{"formula": "Zn7S5SeTe", "sg": "R3m", "xc": "PET-MAD-S 1.6 (machine-learned potential)", "single-crystal elastic constant C44 [GPa]": 27.02, "polycrystalline Poisson's ratio ν (Hill average)": 0.298, "longitudinal acoustic velocity (polycrystalline average) [km s⁻¹]": 4.880, "speed of sound (shear waves, polycrystal) [km s⁻¹]": 2.618, "Θ_D (elastic) [K]": 314.3}
{"formula": "HfAlS2", "sg": "R-3m", "xc": "MACE-MPA-0 (machine-learned potential)", "single-crystal elastic constant C44 [GPa]": 20.75, "polycrystalline Poisson's ratio ν (Hill average)": 0.154, "longitudinal acoustic velocity (polycrystalline average) [km s⁻¹]": 4.040, "speed of sound (shear waves, polycrystal) [km s⁻¹]": 2.583, "Θ_D (elastic) [K]": 309.0}
{"formula": "V8Au", "sg": "I4/mmm", "xc": "MACE-MPA-0 (machine-learned potential)", "single-crystal elastic constant C44 [GPa]": 45.05, "polycrystalline Poisson's ratio ν (Hill average)": 0.366, "longitudinal acoustic velocity (polycrystalline average) [km s⁻¹]": 5.388, "speed of sound (shear waves, polycrystal) [km s⁻¹]": 2.477, "Θ_D (elastic) [K]": 346.3}
{"formula": "SrCa3Ni4", "sg": "P3m1", "xc": "PET-OMat-S (machine-learned potential)", "single-crystal elastic constant C44 [GPa]": 7.98, "polycrystalline Poisson's ratio ν (Hill average)": 0.274, "longitudinal acoustic velocity (polycrystalline average) [km s⁻¹]": 3.861, "speed of sound (shear waves, polycrystal) [km s⁻¹]": 2.155, "Θ_D (elastic) [K]": 242.4}
{"formula": "MgMnZn", "sg": "P4/nmm", "xc": "PET-OMat-S (machine-learned potential)", "remark": "doubtful: it relaxed to a cell whose proportions differ from the given one's by over 8%", "single-crystal elastic constant C44 [GPa]": 45.49, "polycrystalline Poisson's ratio ν (Hill average)": 0.278, "longitudinal acoustic velocity (polycrystalline average) [km s⁻¹]": 4.413, "speed of sound (shear waves, polycrystal) [km s⁻¹]": 2.449, "Θ_D (elastic) [K]": 322.2}
{"formula": "CuGa4MnSe8", "sg": "R3m", "xc": "PET-OMat-S (machine-learned potential)", "single-crystal elastic constant C44 [GPa]": 18.64, "polycrystalline Poisson's ratio ν (Hill average)": 0.349, "longitudinal acoustic velocity (polycrystalline average) [km s⁻¹]": 4.028, "speed of sound (shear waves, polycrystal) [km s⁻¹]": 1.938, "Θ_D (elastic) [K]": 231.1}
{"formula": "Co2AgAl", "sg": "P4/mmm", "xc": "EAM (force field)", "single-crystal elastic constant C44 [GPa]": 71.69, "polycrystalline Poisson's ratio ν (Hill average)": 0.342, "longitudinal acoustic velocity (polycrystalline average) [km s⁻¹]": 5.267, "speed of sound (shear waves, polycrystal) [km s⁻¹]": 2.582, "Θ_D (elastic) [K]": 356.9}
{"formula": "Hf5BSn3", "sg": "P6_3/mcm", "xc": "SevenNet-0 (machine-learned potential)", "single-crystal elastic constant C44 [GPa]": 43.91, "polycrystalline Poisson's ratio ν (Hill average)": 0.328, "longitudinal acoustic velocity (polycrystalline average) [km s⁻¹]": 3.918, "speed of sound (shear waves, polycrystal) [km s⁻¹]": 1.982, "Θ_D (elastic) [K]": 243.2}
{"formula": "SrY4Te5", "sg": "R-3m", "xc": "PET-OMat-S (machine-learned potential)", "single-crystal elastic constant C44 [GPa]": 40.35, "polycrystalline Poisson's ratio ν (Hill average)": 0.331, "longitudinal acoustic velocity (polycrystalline average) [km s⁻¹]": 3.668, "speed of sound (shear waves, polycrystal) [km s⁻¹]": 1.846, "Θ_D (elastic) [K]": 196.6}
{"formula": "sodium chromium disulfide", "sg": "P-3m1", "case": "on the lattice of NaRhS2", "xc": "HSE", "single-crystal elastic constant C44 [GPa]": 36.65, "maximum local spin moment [μ_B]": 3.005, "polycrystalline Poisson's ratio ν (Hill average)": 0.239, "longitudinal acoustic velocity (polycrystalline average) [km s⁻¹]": 6.303, "speed of sound (shear waves, polycrystal) [km s⁻¹]": 3.692, "Θ_D (elastic) [K]": 467.7, "measured": "unstrained NaCrS2 (R-3m): ordered moment 2.48 μB (for Cr, powder neutron diffraction)"}
{"formula": "Zr4RhGa", "sg": "P4/mcc", "xc": "PET-OMat-S (machine-learned potential)", "single-crystal elastic constant C44 [GPa]": 35.65, "polycrystalline Poisson's ratio ν (Hill average)": 0.381, "longitudinal acoustic velocity (polycrystalline average) [km s⁻¹]": 4.423, "speed of sound (shear waves, polycrystal) [km s⁻¹]": 1.939, "Θ_D (elastic) [K]": 239.0}
{"formula": "CoPdN3", "sg": "R3c", "xc": "PET-OMAD-S (machine-learned potential)", "single-crystal elastic constant C44 [GPa]": 126.7, "polycrystalline Poisson's ratio ν (Hill average)": 0.301, "longitudinal acoustic velocity (polycrystalline average) [km s⁻¹]": 7.375, "speed of sound (shear waves, polycrystal) [km s⁻¹]": 3.938, "Θ_D (elastic) [K]": 622.0}